Calculated properties

Gd<sub>2</sub>O<sub>3</sub> in Pnma, no. 62 was studied in DFT-r2SCAN, where its density equals 8.10 g/cm³, its energy above competing phases equals 100 meV/atom and its cohesive energy equals 6.93 eV/atom. Measurements on Gd2O3 (cubic D5_3, Ia-3) find a density of 7.407 g/cm³. Li<sub>2</sub>MgSiO<sub>4</sub> in P2/m, no. 10 was studied in DFT-r2SCAN, where its density equals 3.33 g/cm³, its energy above competing phases equals 161 meV/atom and its cohesive energy equals 5.26 eV/atom. Within r2SCAN+rVV10, HfTeSe<sub>2</sub> in P2<sub>1</sub>/m, no. 11 is found to have a density of 7.62 g/cm³, an energy above competing phases of 107 meV/atom and a cohesive energy of 4.70 eV/atom. PbTi(AsO<sub>4</sub>)<sub>2</sub> in C2/m, no. 12 was studied in DFT-r2SCAN, where its density equals 5.26 g/cm³, its energy above competing phases equals 6 meV/atom and its cohesive energy equals 4.87 eV/atom. Within r2SCAN+rVV10, Li<sub>2</sub>InAlS<sub>4</sub> in I-4, no. 82 is found to have a density of 2.81 g/cm³ and a cohesive energy of 4.04 eV/atom. Within DFT-r2SCAN, Mo<sub>2</sub>ReAlSi<sub>5</sub> in I4mm, no. 107 is found to have a density of 7.51 g/cm³, an energy above competing phases of 7 meV/atom, a cohesive energy of 5.56 eV/atom and a states at Fermi level of 0.06 per eV per atom. Within DFT-r2SCAN, Li<sub>4</sub>Ni<sub>3</sub>GaGe<sub>2</sub> in R3m, no. 160 is found to have a density of 5.55 g/cm³, an energy above competing phases of 40 meV/atom, a cohesive energy of 3.44 eV/atom and a states at Fermi level of 0.38 per eV per atom. CaRhSn2 in Cmcm was studied in DFT-r2SCAN, where its density equals 7.11 g/cm³, its cohesive energy equals 4.21 eV/atom and its states at Fermi level equals 0.35 per eV per atom. BeHf<sub>4</sub>N<sub>5</sub> in R3m, no. 160 was studied in DFT-r2SCAN, where its density equals 11.82 g/cm³, its cohesive energy equals 7.03 eV/atom and its states at Fermi level equals 0.134 per eV per atom. Within DFT-r2SCAN, Sr<sub>3</sub>AgNiO<sub>5</sub> in Imm2, no. 44 is found to have a density of 5.73 g/cm³, an energy above competing phases of 105 meV/atom and a cohesive energy of 4.77 eV/atom. TmCuO<sub>3</sub> in P6<sub>3</sub>/mmc, no. 194 was studied in DFT-r2SCAN, where its density equals 7.92 g/cm³, its energy above competing phases equals 70 meV/atom and its states at Fermi level equals 0.17 per eV per atom. CaCo4B in P6/mmm was studied in DFT-r2SCAN, where its density equals 6.30 g/cm³, its energy above competing phases equals 118 meV/atom, its cohesive energy equals 4.57 eV/atom and its states at Fermi level equals 1.06 per eV per atom. Li2MoO3 in C2/m was studied in r2SCAN+U, where its density equals 4.67 g/cm³ and its energy above competing phases equals 4 meV/atom. Measurements on Li2MoO3 (α, cubic, Fm-3m) find a density of 4.89 g/cm³ (X-ray density, X-ray diffraction). Within r2SCAN+rVV10, TaNI2 in Imm2 is found to have a density of 6.72 g/cm³, an energy above competing phases of 427 meV/atom and a cohesive energy of 4.43 eV/atom. LiCo<sub>3</sub>O<sub>5</sub> in P-1, no. 2 was studied in r2SCAN+U, where its density equals 5.47 g/cm³ and its energy above competing phases equals 80 meV/atom. LaSi in Cmcm, no. 63 was studied in DFT-r2SCAN, where its density equals 5.37 g/cm³, its energy above competing phases equals -33 meV/atom, its cohesive energy equals 5.11 eV/atom and its states at Fermi level equals 0.75 per eV per atom. Experiment gives LaSi (orthorhombic, Pnma) a density of 5.386 g/cm³ (X-ray density). Pt2Te3 in P21/m was studied in r2SCAN+D4, where its density equals 10.88 g/cm³ and its states at Fermi level equals 0.38 per eV per atom. Lu<sub>2</sub>NbO<sub>5</sub>(OH) in P-1, no. 2 (no spin) was studied in DFT-r2SCAN, where its density equals 8.02 g/cm³ and its cohesive energy equals 6.61 eV/atom. NbCo3B2 in P6/mmm was studied in DFT-PBE, where its density equals 8.13 g/cm³, its cohesive energy equals 6.18 eV/atom and its states at Fermi level equals 0.49 per eV per atom. Mg<sub>2</sub>Ni<sub>5</sub>In<sub>3</sub> in R-3m, no. 166 was studied in DFT-PBEsol, where its density equals 7.96 g/cm³ and its states at Fermi level equals 0.55 per eV per atom. Within r2SCAN+rVV10, Be<sub>2</sub>Al<sub>2</sub>S<sub>5</sub> in C2/c, no. 15 is found to have a density of 2.65 g/cm³, an energy above competing phases of 108 meV/atom and a cohesive energy of 4.55 eV/atom. Within DFT-r2SCAN, LiBaN in P4<sub>2</sub>/mmc, no. 131 is found to have a density of 4.25 g/cm³, a cohesive energy of 3.29 eV/atom and a states at Fermi level of 0.04 per eV per atom. Within DFT-PBE, Co6IrPd in Fm-3m is found to have a density of 11.23 g/cm³, an energy above competing phases of 54 meV/atom, a cohesive energy of 5.09 eV/atom and a states at Fermi level of 1.40 per eV per atom. TlPbF<sub>3</sub> in Pnma, no. 62 was studied in r2SCAN+rVV10, where its density equals 8.43 g/cm³, its energy above competing phases equals 49 meV/atom and its cohesive energy equals 3.88 eV/atom.